DFT results

With DFT (r2SCAN), we obtain for hexagonal Hf2B (P-6m2) a calculated density of 12.69 g/cm3, an energy above the convex hull of competing phases of 4 meV per atom, a cohesive energy per atom of 6.84 eV atom⁻¹ and an electronic DOS g(EF) of 0.36 per eV per atom.
With DFT (r2SCAN), we obtain for Sr5Ru3 (P321) (remark: the magnetic order is undecided) a total magnetic moment per atom of 0.02 Bohr magnetons per atom.
With r2SCAN+U, we obtain for monoclinic CaScGaO4 (P21/c) (spin-unpolarized) a calculated density of 4.50 g/cm3.
With DFT (r2SCAN), we obtain for trigonal HfZrTi2Mn8 (P3m1) a shear modulus of 87 GPa and an elastic modulus of 194 GPa.
Calculations on rhombohedral ZrSi2N4 (R-3) with DFT (r2SCAN) yield a calculated energy gap of 2.83 eV.
With DFT (r2SCAN), we obtain for orthorhombic RbNaCoMnSe3 (P212121) a largest site-resolved magnetic moment of 4.07 μB, a Js of 0.00 T and an energy of the lowest non-ferromagnetic order relative to the ferromagnetic state of -179 meV per magnetic atom.
With hybrid DFT (HSE06), we obtain for trigonal SiAs4Te7 (P-3m1) a calculated energy gap of 0.33 eV.
With DFT (r2SCAN), we obtain for Ba3Zn3N4 (Cm) (no spin) a mean atomic volume of 20.6 Å³ per atom.
Calculations on tetragonal Co4Rh4IrBe3 (P4/mmm) with DFT (r2SCAN) yield a mean atomic volume of 11.4 Å³ per atom.
With DFT (r2SCAN), we obtain for Fe7Ta3O18 (P312) (remark: the magnetic order is undecided) an energy of the lowest non-ferromagnetic order relative to the ferromagnetic state of -336 meV per magnetic atom.
With DFT (r2SCAN), we obtain for orthorhombic ZnGa2TiO6 (Imm2) a mean atomic volume of 10.8 Å³ per atom.
Calculations on orthorhombic MnFe3B2 (Pmmn) with PBEsol+DMFT at 600 K with a fixed double counting, paramagnetic yield a calculated paramagnetic-phase band gap from dynamical mean-field theory of 0.0 eV, an instantaneous local moment (DFT+DMFT) of 2.45 μB and a local magnetic moment at long times in dynamical mean-field theory of 1.96 μB.
With DFT (r2SCAN), we obtain for MnGa2Si3 (P-4m2) an E_form of -0.04 eV atom⁻¹.
With r2SCAN+U, we obtain for orthorhombic CoPdZrO6 (Pca21) an E_form of -1.71 eV atom⁻¹.
With r2SCAN+rVV10, we obtain for YC (Pbam) a calculated density of 4.85 g/cm3, an energy above the convex hull of competing phases of 7 meV per atom, a cohesive energy per atom of 6.50 eV atom⁻¹ and an electronic DOS g(EF) of 0.31 per eV per atom.
With DFT (r2SCAN), we obtain for triclinic Ru2AgGe (P1) a calculated density of 10.62 g/cm3, an energy above the convex hull of competing phases of 70 meV per atom and an electronic DOS g(EF) of 0.46 per eV per atom.
Calculations on cubic ScHf3N4 (Pm-3m) with DFT (r2SCAN) yield a shear modulus of 184 GPa and an elastic modulus of 449 GPa.
Calculations on AgAlO2 (Pna21) with DFT (r2SCAN) yield a compression modulus of 122 GPa.
With r2SCAN+U+rVV10, we obtain for trigonal Pb2TiO3 (P-3) a calculated energy gap of 0.00 eV.
With DFT (r2SCAN), we obtain for Y2CoVN4 (Pmmm) a calculated density of 6.06 g/cm3, an energy above the convex hull of competing phases of 170 meV per atom, a cohesive energy per atom of 5.76 eV atom⁻¹ and an electronic DOS g(EF) of 0.32 per eV per atom.
With r2SCAN+rVV10, we obtain for monoclinic Ni4OsTa3Te4 (P2/m) a mean atomic volume of 19.1 Å³ per atom.
With r2SCAN+DMFT at 600 K, paramagnetic, we obtain for Ti2O3 (C2/c) (double counting: following, kelvin: 600) a calculated paramagnetic-phase band gap from dynamical mean-field theory of 0.0 eV, a largest screened local moment along one axis from paramagnetic DMFT of 0.31 μB and a largest instantaneous local magnetic moment along one axis from DMFT of 1.32 μB. When Ti2O3 (corundum) is measured, the band gap is 0.1 eV (approximate, low-temperature semiconducting phase).
With r2SCAN+U, we obtain for monoclinic Cu2Mg3MnV4O16 (C2/m) an E_form of -2.29 eV atom⁻¹.
Calculations on tetragonal Bi2CoTe5 (I4/mmm) with r2SCAN+rVV10 yield a total magnetic moment per atom of 0.00 Bohr magnetons per atom.
With r2SCAN+rVV10, we obtain for triclinic AlWO5 (P-1) an E_form of -2.49 eV atom⁻¹.
Calculations on orthorhombic Ba5(BO3)3Cl (C2221) with DFT (r2SCAN) yield an ε∞ (r2SCAN) of 3.09.
With DFT (r2SCAN), we obtain for tetragonal NiPd5Hg4 (P4/mmm) a mean atomic volume of 16.6 Å³ per atom.
With rev-vdW-DF2, we obtain for orthorhombic YSe2S (Cmcm) a total magnetic moment per atom of 0.00 Bohr magnetons per atom.
Calculations on monoclinic FeTa2O7 (Cm) with DFT (r2SCAN) yield a total magnetic moment per atom of 0.00 Bohr magnetons per atom.
Calculations on trigonal Lu12Mo4Fe18CoAl (P-3m1) with DFT (r2SCAN) yield a shear modulus of 55 GPa and an elastic modulus of 142 GPa.
With r2SCAN+rVV10, we obtain for trigonal Co5Al2Te3 (P-3m1) a calculated density of 7.34 g/cm3, an energy above the convex hull of competing phases of 49 meV per atom and an electronic DOS g(EF) of 0.52 per eV per atom.
With DFT (r2SCAN), we obtain for rhombohedral aluminum fluoride (R3m) a calculated density of 2.64 g/cm3, an energy above the convex hull of competing phases of 245 meV per atom and a cohesive energy per atom of 5.18 eV atom⁻¹. Experiment gives AlF3 (R-3c) a density of 3.197 g/cm³ (293 K) and a cohesive energy of 2067.5 kJ/mol (298.15 K, enthalpy of atomisation at 298 K).